Computed values

With r2SCAN, we obtain for intermetallic ScPtCuAl [F-43m] an elastic tensor component C11 of 180 GPa, an elastic tensor component C12 of 127 GPa and an elastic tensor component C44 of 55.2 GPa.
With r2SCAN, we obtain for yttrium platinum germanide (Y2PtGe2) [C2/m] an elastic tensor component C46 of 6.9 GPa.
Calculations on calcium cobalt oxide (Ca2Co3O8) [P6_3mc] with r2SCAN+U yield an elastic tensor component C11 of 197 GPa, an elastic tensor component C12 of 129 GPa, an elastic tensor component C13 of 96.6 GPa, an elastic tensor component C33 of 205 GPa and an elastic tensor component C44 of 22.8 GPa.
With r2SCAN, we obtain for intermetallic La3Cu3Ga [Cmcm] an elastic tensor component C11 of 95.2 GPa, an elastic tensor component C12 of 54.6 GPa, an elastic tensor component C13 of 47.2 GPa, an elastic tensor component C22 of 75.9 GPa, an elastic tensor component C23 of 47.6 GPa and an elastic tensor component C33 of 82.7 GPa.